Calculated properties

B2GP-PLYP-D3(BJ)//ωB97X-D3(BJ) gives the gas-phase dissociation HfCl4(NHMe2) → HfCl4 + HNMe2 (remark: not checked against measurements) a bond dissociation energy at 0 K of 1.21 eV. CCSD(T)//ωB97X-D3(BJ) gives the removal of one hydrogen atom from an isolated BaH2 molecule to leave BaH (remark: not checked against measurements) a bond dissociation energy at 0 K of 2.40 eV. CCSD(T)//ωB97X-D3(BJ) predicts that the gas-phase dissociation NbO(NH2)3 → Nb(NH2)3 + O (remark: not checked against measurements; some of this molecule's thresholds have a large triples correction; a structure keeps a stray imaginary mode) has a bond dissociation energy at 0 K of 8.08 eV. ωB97M-V//ωB97X-D3(BJ) gives the removal of one hydrogen atom from an isolated AlH(PH3) molecule to leave Al(PH3) (remark: not checked against measurements) a bond dissociation energy at 0 K of 3.07 eV. B2GP-PLYP-D3(BJ)//ωB97X-D3(BJ) predicts that the gas-phase dissociation Ir(MeCp) → Ir + MeCp (remark: not checked against measurements; includes a large, rough spin-orbit shift) has a bond dissociation energy at 0 K of 3.05 eV. CCSD(T)//ωB97X-D3(BJ) predicts that the removal of one hydrogen atom from an isolated BHCl molecule to leave BCl (remark: not checked against measurements) has a bond dissociation energy at 0 K of 2.57 eV. r²SCAN-D4//ωB97X-D3(BJ) predicts that vapor-phase SiH2(OH) splitting into neutral SiH2 and OH fragments (remark: not checked against measurements) has a bond dissociation energy at 0 K of 4.47 eV. ωB97M-V//ωB97X-D3(BJ) gives the gas-phase dissociation Zn(CH2tBu)Cl → Zn(CH2tBu) + Cl (remark: not checked against measurements) a bond dissociation energy at 0 K of 4.70 eV. B2GP-PLYP-D3(BJ)//ωB97X-D3(BJ) gives the removal of one chlorine atom from an isolated IrHCl molecule to leave IrH (remark: not checked against measurements) a bond dissociation energy at 0 K of 3.33 eV. CCSD(T)//ωB97X-D3(BJ) predicts that vapor-phase BCl2(OSiH3) splitting into neutral BCl2 and SiH3O fragments (remark: not checked against measurements) has a bond dissociation energy at 0 K of 6.45 eV. B2GP-PLYP-D3(BJ)//ωB97X-D3(BJ) gives the gas-phase dissociation MeCp → C6H6 (SMILES CC1=CC=C[C]1) + H (parent molecule: methylcyclopentadienyl radical) (remark: not checked against measurements) a bond dissociation energy at 0 K of 4.81 eV. B2GP-PLYP-D3(BJ)//ωB97X-D3(BJ) gives the gas-phase dissociation ReO2Me → Re(O)Me + O (remark: not checked against measurements) a bond dissociation energy at 0 K of 7.06 eV. B2GP-PLYP-D3(BJ)//ωB97X-D3(BJ) gives the gas-phase dissociation InMe3(PH3) → InMe3 + PH3 (remark: not checked against measurements) a bond dissociation energy at 0 K of 0.36 eV. CCSD(T)//ωB97X-D3(BJ) predicts that the removal of one chlorine atom from an isolated RuF2Cl molecule to leave RuF2 (remark: not checked against measurements) has a bond dissociation energy at 0 K of 2.35 eV. ωB97M-V//ωB97X-D3(BJ) gives the gas-phase dissociation Zn(CH2SiMe3)Cl → ZnCl + CH2SiMe3 (remark: not checked against measurements) a bond dissociation energy at 0 K of 3.26 eV. r²SCAN-D4//ωB97X-D3(BJ) gives the gas-phase dissociation B(vinyl)3 → B(vinyl)2 + C2H3 (remark: not checked against measurements) a bond dissociation energy at 0 K of 4.04 eV. PBE0-D3(BJ)//ωB97X-D3(BJ) predicts that the gas-phase dissociation PH(NMe2) → P(NMe2) + H (remark: not checked against measurements) has a bond dissociation energy at 0 K of 3.13 eV. r²SCAN-D4//ωB97X-D3(BJ) predicts that the gas-phase dissociation MoFCl4 → MoCl4 + F (remark: not checked against measurements) has a bond dissociation energy at 0 K of 3.58 eV. r²SCAN-D4//ωB97X-D3(BJ) gives the gas-phase dissociation Se(NH2)(OiPr) → Se(NH2) + OiPr (remark: not checked against measurements) a bond dissociation energy at 0 K of 2.12 eV. ωB97M-V//ωB97X-D3(BJ) gives the gas-phase dissociation AlH2(OSiH3) → AlH2 + SiH3O (remark: not checked against measurements) a bond dissociation energy at 0 K of 5.85 eV. CCSD(T)//ωB97X-D3(BJ) predicts that the gas-phase dissociation (SiMeCl2)2 → CH3SiCl2SiCl2CH2 + H (parent molecule: 1,1,2,2-tetrachloro-1,2-dimethyldisilane) (remark: not checked against measurements) has a bond dissociation energy at 0 K of 4.33 eV. r²SCAN-D4//ωB97X-D3(BJ) gives vapor-phase Pt(O2CH)2 splitting into neutral Pt(O2CH) and O2CH fragments (remark: not checked against measurements) a bond dissociation energy at 0 K of 4.67 eV. B2GP-PLYP-D3(BJ)//ωB97X-D3(BJ) predicts that the gas-phase dissociation ZrOI2 → ZrI2 + O (remark: not checked against measurements) has a bond dissociation energy at 0 K of 7.75 eV. PBE0-D3(BJ)//ωB97X-D3(BJ) gives the gas-phase dissociation TiCp(OMe)2 → Ti(OMe)2 + Cp (remark: not checked against measurements) a bond dissociation energy at 0 K of 3.97 eV. B2GP-PLYP-D3(BJ)//ωB97X-D3(BJ) gives the removal of one fluorine atom from an isolated C6F12O molecule to leave CF3CF2C(O)C(CF3)2 (parent molecule: perfluoro(2-methyl-3-pentanone)) (remark: not checked against measurements) a bond dissociation energy at 0 K of 4.37 eV. PBE0-D3(BJ)//ωB97X-D3(BJ) gives the removal of one fluorine atom from an isolated MoF6 molecule to leave MoF5 (remark: not checked against measurements) a bond dissociation energy at 0 K of 3.60 eV. r²SCAN-D4//ωB97X-D3(BJ) predicts that the removal of one nitrogen atom from an isolated N2H molecule to leave NH (parent molecule: diazenyl radical) (remark: not checked against measurements; the neutral has a lower form) has a bond dissociation energy at 0 K of 5.90 eV. ωB97M-V//ωB97X-D3(BJ) gives the removal of one bromine atom from an isolated MoOBr molecule to leave MoO (remark: not checked against measurements) a bond dissociation energy at 0 K of 4.03 eV. CCSD(T)//ωB97X-D3(BJ) predicts that the gas-phase dissociation SnH2(NMe3) → SnH2 + NMe3 (remark: not checked against measurements) has a bond dissociation energy at 0 K of 1.09 eV. ωB97M-V//ωB97X-D3(BJ) gives the gas-phase dissociation Si(SiMe3)Cl2 → SiCl2 + SiMe3 (remark: not checked against measurements) a bond dissociation energy at 0 K of 1.69 eV. B2GP-PLYP-D3(BJ)//ωB97X-D3(BJ) gives vapor-phase CF3CH2OCF2CHF2 splitting into neutral CF3CH2OCF2 and CHF2 fragments (parent molecule: 1,1,2,2-tetrafluoroethyl 2,2,2-trifluoroethyl ether) (remark: not checked against measurements) a bond dissociation energy at 0 K of 3.89 eV. CCSD(T)//ωB97X-D3(BJ) gives the gas-phase dissociation InMe(SiH3) → In(SiH3) + CH3 (remark: not checked against measurements) a bond dissociation energy at 0 K of 1.19 eV.